Calculated properties

We ran rev-vdW-DF2 on the band of the bend of CH bonded to two C and Hf (the 5th highest in wavenumber of 6 such; 2 modes per cell) at the reacting site before the step O-H* + (O)2Hf(C5H5)(NMe2)* → (O)3Hf(C5H5)* + HNMe2 (earlier: HfCp(NMe2)3 binds at O-H and loses NMe2 as HNMe2, then the grafted group loses NMe2 as HNMe2 to another O-H) on OH-terminated amorphous SiO2 (4.1 OH nm⁻²) (1.5 nm² supercell) (remark: not checked against measurements; one small patch, and a learned potential made the glass) and found that its out-of-plane IR intensity per cell is 0.7 km/mol.